First-principles data

* h-boron nitride (space group P63/mmc), Be on the B site, at the measured lattice, charge 0, spin 1/2, about C2v symmetry, nucleus: N with 2 B at 1.41 Å and 1 Be at 1.54 Å, 2.69 Å from the atom with the most spin, mean of 2 alike: PBEsol on HSE06 geometries isotropic ¹⁴N hyperfine coupling a 0.99 MHz, axial ¹⁴N hyperfine coupling b (A∥ = a + 2b) 3.06 MHz, quadrupole coupling eQVzz/h of ¹⁴N -2.34 MHz, net spin on the atom (in its Voronoi cell) 0.064 electrons